Computed values

[r2SCAN] amorphous In-Ga-Zn oxide (In:Ga:Zn = 3:1:1), In atom (bonded to 4 O; to 5 O without the defect; 2.54 Å from the defect) at an O vacancy (charge +2; the missing O was bonded to 3 In; nearest metals In at 2.4 Å, In at 2.5 Å, In at 3.0 Å, Zn at 3.1 Å and In at 3.2 Å) (remark: not checked against measurements; a learned potential made the glass; without the cell's charged background, about 0.2 eV higher per unit of positive charge; with the core hole its sign may differ): initial-state indium 1s core-electron binding energy minus its mean value in the film without defects = 0.17 eV, In 1s binding energy shift in the initial-state approximation, relative to the same atom without the defect = 0.43 eV
[r2SCAN] a-InGaO (In:Ga = 1:2), In atom (bonded to 5 O; 3.76 Å from the defect) at an O vacancy holding one H (charge -1; as H on metal; the missing O was bonded to 3 In and 1 Ga; nearest metals Ga at 1.8 Å, In at 2.2 Å, In at 2.4 Å, In at 2.7 Å and Ga at 2.8 Å) (remark: not checked against measurements; a learned potential made the glass; metals trap two of the electrons, and in HSE06 such forms are almost never as stable as charge +1; includes a lasting rearrangement of the glass; without the cell's charged background, about 0.2 eV higher per unit of positive charge; with the core hole its sign may differ): initial-state indium 1s core-electron binding energy minus its mean value in the film without defects = 0.30 eV, In 1s binding energy shift in the initial-state approximation, relative to the same atom without the defect = 0.15 eV
[r2SCAN] amorphous In2O3, In atom (bonded to 6 O; 3.66 Å from the defect) at an O vacancy (charge +2; the missing O was bonded to 4 In; nearest metals In at 2.3 Å, In at 2.5 Å, In at 2.5 Å, In at 2.7 Å and In at 3.7 Å) (remark: not checked against measurements; a learned potential made the glass; without the cell's charged background, about 0.2 eV higher per unit of positive charge; with the core hole its sign may differ): initial-state indium 1s core-electron binding energy minus its mean value in the film without defects = -0.13 eV, In 1s binding energy shift in the initial-state approximation, relative to the same atom without the defect = 0.11 eV
[r2SCAN] amorphous indium gallium zinc oxide with an atomic ratio of In:Ga:Zn = 1:1:2, In atom (bonded to 5 O; 3.77 Å from the defect) at interstitial H (charge +1; as a hydroxyl; nearest metals In at 2.7 Å, In at 2.8 Å, Zn at 2.9 Å, Zn at 2.9 Å and Ga at 3.1 Å) (remark: not checked against measurements; a learned potential made the glass; without the cell's charged background, about 0.2 eV higher per unit of positive charge; with the core hole its sign may differ): initial-state indium 1s core-electron binding energy minus its mean value in the film without defects = 0.37 eV, In 1s binding energy shift in the initial-state approximation, relative to the same atom without the defect = 0.06 eV
[r2SCAN] a-InGaO (In:Ga = 3:1), In atom (bonded to 5 O; 3.93 Å from the defect) at an O vacancy holding one H (charge -1; as H on metal; the missing O was bonded to 3 In and 1 Ga; nearest metals Ga at 1.7 Å, In at 1.9 Å, In at 2.4 Å, In at 2.5 Å and In at 3.6 Å) (remark: not checked against measurements; a learned potential made the glass; it may ionize in a larger cell; metals trap two of the electrons, and in HSE06 such forms are almost never as stable as charge +1; without the cell's charged background, about 0.2 eV higher per unit of positive charge; with the core hole its sign may differ): initial-state indium 1s core-electron binding energy minus its mean value in the film without defects = -0.23 eV, In 1s binding energy shift in the initial-state approximation, relative to the same atom without the defect = -0.01 eV
[r2SCAN] a-InZnO (In:Zn = 5:1), In atom (bonded to 5 O; 3.40 Å from the defect) at an O vacancy (charge +2; the missing O was bonded to 3 In; nearest metals In at 2.5 Å, In at 2.6 Å, In at 2.6 Å, In at 3.4 Å and In at 3.4 Å) (remark: not checked against measurements; a learned potential made the glass; without the cell's charged background, about 0.2 eV higher per unit of positive charge; with the core hole its sign may differ): initial-state indium 1s core-electron binding energy minus its mean value in the film without defects = 0.42 eV, In 1s binding energy shift in the initial-state approximation, relative to the same atom without the defect = 0.22 eV
[r2SCAN] amorphous indium gallium zinc oxide with an atomic ratio of In:Ga:Zn = 1:3:6, In atom (bonded to 4 O; 3.65 Å from the defect) at an O vacancy with one H 4.0 Å away (charge -1; as H on metal; the missing O was bonded to 2 Ga and 2 Zn; the metals nearest to the vacant site are Ga at 1.3 Å, Zn at 1.8 Å, Zn at 2.0 Å, Zn at 3.1 Å and Ga at 3.6 Å) (remark: not checked against measurements; a learned potential made the glass; metals trap two of the electrons, and in HSE06 such forms are almost never as stable as charge +1; includes a lasting rearrangement of the glass; without the cell's charged background, about 0.2 eV higher per unit of positive charge; with the core hole its sign may differ): initial-state indium 1s core-electron binding energy minus its mean value in the film without defects = 0.44 eV, In 1s binding energy shift in the initial-state approximation, relative to the same atom without the defect = -0.01 eV
[r2SCAN] amorphous In-Zn oxide (In:Zn = 2:1), In atom (bonded to 6 O; 2.81 Å from the defect) at an O vacancy holding two H (charge 0; as two H on metals; the missing O was bonded to 4 In; nearest metals In at 1.9 Å, In at 2.1 Å, In at 2.4 Å, In at 2.6 Å and In at 3.4 Å) (remark: not checked against measurements; a learned potential made the glass; with the core hole its sign may differ): initial-state indium 1s core-electron binding energy minus its mean value in the film without defects = 0.04 eV, In 1s binding energy shift in the initial-state approximation, relative to the same atom without the defect = 0.11 eV
[r2SCAN] a-InGaO (In:Ga = 2:1), In atom (bonded to 6 O; 3.39 Å from the defect) at an O vacancy (charge +2; the missing O was bonded to 3 In; nearest metals In at 2.3 Å, In at 2.6 Å, Ga at 2.9 Å, In at 3.3 Å and Ga at 3.4 Å) (remark: not checked against measurements; a learned potential made the glass; without the cell's charged background, about 0.2 eV higher per unit of positive charge; with the core hole its sign may differ): initial-state indium 1s core-electron binding energy minus its mean value in the film without defects = 0.50 eV, In 1s binding energy shift in the initial-state approximation, relative to the same atom without the defect = 0.44 eV
[r2SCAN] a-InZnO (In:Zn = 1:1), In atom (bonded to 5 O; 3.45 Å from the defect) at an O vacancy holding one H (charge +1; as H on metal; the missing O was bonded to 1 In and 2 Zn; nearest metals Zn at 1.8 Å, Zn at 1.9 Å, In at 2.4 Å, In at 3.4 Å and Zn at 3.5 Å) (remark: not checked against measurements; a learned potential made the glass; without the cell's charged background, about 0.2 eV higher per unit of positive charge; with the core hole its sign may differ): initial-state indium 1s core-electron binding energy minus its mean value in the film without defects = 0.10 eV, In 1s binding energy shift in the initial-state approximation, relative to the same atom without the defect = 0.07 eV
[r2SCAN] amorphous In-Ga-Zn oxide (In:Ga:Zn = 2:3:1), In atom (neighbours O at 2.03, 2.09 and 2.10 Å; H at 1.72 Å; nearest metal In at 3.16 Å; 1.72 Å from the defect) at an O vacancy holding two H (charge 0; as two H on metals; the missing O was bonded to 2 In and 1 Ga; nearest metals Ga at 1.8 Å, In at 2.1 Å, In at 2.5 Å, Ga at 3.0 Å and Zn at 3.0 Å) (remark: not checked against measurements; a learned potential made the glass; with the core hole its sign may differ): initial-state indium 1s core-electron binding energy minus its mean value in the film without defects = 0.32 eV, In 1s binding energy shift in the initial-state approximation, relative to the same atom without the defect = 0.34 eV
[r2SCAN] amorphous indium gallium zinc oxide with an atomic ratio of In:Ga:Zn = 2:1:3, In atom (bonded to 5 O; 3.92 Å from the defect) at interstitial H (charge +1; as a hydroxyl; nearest metals Zn at 2.4 Å, Ga at 2.4 Å, In at 2.4 Å, Zn at 2.6 Å and In at 2.7 Å) (remark: not checked against measurements; a learned potential made the glass; includes a lasting rearrangement of the glass; without the cell's charged background, about 0.2 eV higher per unit of positive charge; with the core hole its sign may differ): initial-state indium 1s core-electron binding energy minus its mean value in the film without defects = 0.01 eV, In 1s binding energy shift in the initial-state approximation, relative to the same atom without the defect = -0.17 eV
[r2SCAN] InGaZnO₄ (amorphous), In atom (neighbours O at 2.11, 2.13, 2.17 and 2.23 Å; H at 1.79 Å; nearest metal Zn at 3.02 Å; 1.79 Å from the defect) at an O vacancy with one H 2.3 Å away (charge -1; as H on metal; the missing O was bonded to 3 In and 1 Ga; the metals nearest to the vacant site are In at 1.9 Å, In at 1.9 Å, Ga at 2.1 Å, In at 2.6 Å and Ga at 3.6 Å) (remark: not checked against measurements; a learned potential made the glass; it may ionize in a larger cell; metals trap two of the electrons, and in HSE06 such forms are almost never as stable as charge +1; without the cell's charged background, about 0.2 eV higher per unit of positive charge; with the core hole its sign may differ): initial-state indium 1s core-electron binding energy minus its mean value in the film without defects = 0.40 eV, In 1s binding energy shift in the initial-state approximation, relative to the same atom without the defect = 0.04 eV
[r2SCAN] amorphous In-Ga-Zn oxide (In:Ga:Zn = 5:1:3), In atom (bonded to 5 O; 2.87 Å from the defect) at an O vacancy holding two H (charge 0; as two H on metals; the missing O was bonded to 2 In, 1 Ga and 1 Zn; nearest metals Zn at 2.1 Å, Ga at 2.1 Å, In at 2.2 Å, In at 2.3 Å and In at 3.4 Å) (remark: not checked against measurements; a learned potential made the glass; with the core hole its sign may differ): initial-state indium 1s core-electron binding energy minus its mean value in the film without defects = -0.17 eV, In 1s binding energy shift in the initial-state approximation, relative to the same atom without the defect = -0.11 eV
[r2SCAN] amorphous indium gallium zinc oxide with an atomic ratio of In:Ga:Zn = 3:2:1, In atom (bonded to 5 O; to 6 O without the defect; 2.10 Å from the defect) at an O vacancy (charge 0; the missing O was bonded to 3 In and 1 Zn; nearest metals In at 1.9 Å, Zn at 1.9 Å, In at 2.1 Å, In at 3.2 Å and Zn at 3.5 Å) (remark: not checked against measurements; a learned potential made the glass; it may ionize in a larger cell; with the core hole its sign may differ): initial-state indium 1s core-electron binding energy minus its mean value in the film without defects = 0.09 eV, In 1s binding energy shift in the initial-state approximation, relative to the same atom without the defect = 0.32 eV
[r2SCAN] amorphous In-Ga-Zn oxide (In:Ga:Zn = 10:1:1), In atom (bonded to 6 O; to 5 O without the defect; 3.37 Å from the defect) at an O vacancy holding one H (charge +1; as H on metal; the missing O was bonded to 4 In; nearest metals In at 2.0 Å, In at 2.5 Å, In at 2.6 Å, In at 3.4 Å and In at 4.2 Å) (remark: not checked against measurements; a learned potential made the glass; without the cell's charged background, about 0.2 eV higher per unit of positive charge; with the core hole its sign may differ): initial-state indium 1s core-electron binding energy minus its mean value in the film without defects = 0.28 eV, In 1s binding energy shift in the initial-state approximation, relative to the same atom without the defect = 0.09 eV
[r2SCAN] a-InGaO (In:Ga = 1:1), In atom (bonded to 5 O; to 4 O without the defect; 2.63 Å from the defect) at an O vacancy holding one H (charge -1; as H on metal; the missing O was bonded to 1 In and 2 Ga; nearest metals Ga at 2.0 Å, Ga at 2.2 Å, In at 2.3 Å, In at 2.8 Å and In at 3.5 Å) (remark: not checked against measurements; a learned potential made the glass; metals trap two of the electrons, and in HSE06 such forms are almost never as stable as charge +1; includes a lasting rearrangement of the glass; without the cell's charged background, about 0.2 eV higher per unit of positive charge; with the core hole its sign may differ): initial-state indium 1s core-electron binding energy minus its mean value in the film without defects = 0.29 eV, In 1s binding energy shift in the initial-state approximation, relative to the same atom without the defect = 0.23 eV
[r2SCAN] amorphous indium gallium zinc oxide with an atomic ratio of In:Ga:Zn = 1:2:1, In atom (bonded to 5 O; 2.63 Å from the defect) at interstitial H (charge +1; as a hydroxyl; nearest metals In at 2.6 Å, Zn at 2.7 Å, In at 2.8 Å, Zn at 2.9 Å and In at 3.0 Å) (remark: not checked against measurements; a learned potential made the glass; without the cell's charged background, about 0.2 eV higher per unit of positive charge; with the core hole its sign may differ): initial-state indium 1s core-electron binding energy minus its mean value in the film without defects = 0.36 eV, In 1s binding energy shift in the initial-state approximation, relative to the same atom without the defect = 0.28 eV
[r2SCAN] amorphous indium gallium zinc oxide with an atomic ratio of In:Ga:Zn = 2:1:2, In atom (bonded to 6 O; 3.89 Å from the defect) at an O vacancy holding two H (charge 0; as two H on metals; the missing O was bonded to 3 In and 1 Zn; nearest metals In at 2.0 Å, Zn at 2.1 Å, In at 2.2 Å, In at 2.3 Å and Zn at 3.6 Å) (remark: not checked against measurements; a learned potential made the glass; with the core hole its sign may differ): initial-state indium 1s core-electron binding energy minus its mean value in the film without defects = -0.42 eV, In 1s binding energy shift in the initial-state approximation, relative to the same atom without the defect = -0.03 eV
[r2SCAN] a-InZnO (In:Zn = 1:5), In atom (bonded to 6 O; to 5 O without the defect; 3.82 Å from the defect) at an O vacancy holding one H (charge +1; as H on metal; the missing O was bonded to 1 In and 3 Zn; nearest metals In at 2.0 Å, Zn at 2.1 Å, Zn at 2.3 Å, Zn at 3.1 Å and Zn at 3.2 Å) (remark: not checked against measurements; a learned potential made the glass; without the cell's charged background, about 0.2 eV higher per unit of positive charge; with the core hole its sign may differ): initial-state indium 1s core-electron binding energy minus its mean value in the film without defects = -0.12 eV, In 1s binding energy shift in the initial-state approximation, relative to the same atom without the defect = -0.21 eV